When a C atom (in C10H9Ru; bonded to H, 2 C and Ru, and to Ru of the surface; one of 2 alike) of the adsorbed product of the step RuCp2 → C10H9Ru* + H* (RuCp2 dissociates at a C-H bond of a ring) on bare Ru(0001) (coverage 0.99 per nm²) is calculated with PBEsol ΔSCF on r2SCAN+rVV10 geometries (remark: its lab check passed, but had no case like this; the product may have lower forms), the core-level C 1s binding energy (from the Fermi level, calibrated to one measured line) is 284.58 eV.
We ran RPBE ΔSCF on r2SCAN+rVV10 geometries on a C atom (bonded to 3 H and N; one of 3 alike) of intact adsorbed NMe3 on clean Rh(111) surface (at a coverage of 1.01/nm²) (remark: its lab check passed, but had no case like this) and found that its core-level C 1s binding energy (from the Fermi level, calibrated to one measured line) is 285.46 eV.
When a C atom (in C4H12NOSi; bonded to 3 H and O) of the adsorbed product of the step O-SiMe2(NMe2)* + N2O → O-SiMe(NMe2)(OMe)* + N2 (earlier: SiMe2(NMe2)2 binds at O-H and loses NMe2 as HNMe2) on α-cristobalite SiO2(101) with 4.9 single silanols per nm² (coverage 0.61 per nm²) is calculated with r2SCAN ΔSCF on r2SCAN+rVV10 geometries (remark: its lab check passed, but had no case like this; the product may have lower forms), the core-level C 1s binding energy (from the vacuum level of the adsorbate-free surface, calibrated to one measured line) is 292.37 eV.
When a C atom (in C5H5Mg; bonded to H and 2 C; one of 3 alike) of the adsorbed product of the step N-H* + MgCp2 → N-Mg(C5H5)* + CpH on (0001) surface of β-Si3N4 with NH2 and NH coverages of 6.0 and 6.0 nm⁻² (at a coverage of 0.67/nm²) is calculated with r2SCAN ΔSCF on r2SCAN+rVV10 geometries (remark: its lab check passed, but had no case like this; the product may have lower forms), the core-level C 1s binding energy (from the vacuum level of the adsorbate-free surface, calibrated to one measured line) is 287.65 eV.
When a C atom (in C2H2; bonded to H and C, and to Al of the surface) of reacted C2H2 (turned into C2H3O (with OH from the slab, on Al)) on a-Al2O3 with OH coverage of 7.2 nm⁻² (at a coverage of 0.90/nm²) is calculated with HSE06 ΔSCF on r2SCAN+rVV10 geometries (remark: one small patch, and a learned potential made the glass; the surface is metastable, as it has a lower form; other products may be lower), the core-level C 1s binding energy (from the vacuum level of the adsorbate-free surface, calibrated to one measured line) is 288.18 eV.
When a C atom (bonded to 3 H and Si; one of 3 alike) of gaseous vinyltrimethylsilane (SiMe3(vinyl)) (isolated molecule) is calculated with r2SCAN ΔSCF on r2SCAN+rVV10 geometries, the core-level C 1s binding energy (from the vacuum level, calibrated to one measured line) is 289.73 eV, the core-level C 1s binding-energy shift (relative to C bonded to 4 H in gaseous CH4) is -1.11 eV, the initial-state part of the C 1s shift (relative to C bonded to 4 H in gaseous CH4) is -0.18 eV and the final-state (screening) part of the C 1s shift (relative to C bonded to 4 H in gaseous CH4) is -0.93 eV.
When a C atom (in C8H13Pt; bonded to 3 H and Pt, and to 2 Mo of the surface) of the adsorbed product of the step Pt(MeCp)Me3 → Pt(MeCp)Me2* + Me* on bare Mo(110) (coverage 0.89 per nm²) is calculated with r2SCAN ΔSCF on r2SCAN+rVV10 geometries (remark: its lab check passed, but had no case like this; the product may have lower forms), the core-level C 1s binding energy (from the Fermi level, calibrated to one measured line) is 283.89 eV.
When a C atom (in C4H8O; bonded to H, C and O, and to O of the surface) of reacted butanal (turned into C4H9O2 (with OH from the slab, on Ti)) on TiN(111), with a full layer of O in the places of the next N, and H on one O in three (coverage 1.08 per nm²) is calculated with r2SCAN ΔSCF on r2SCAN+rVV10 geometries (remark: its lab check passed, but had no case like this; an idealized termination; other products may be lower), the core-level C 1s binding energy (from the Fermi level, calibrated to one measured line) is 287.59 eV.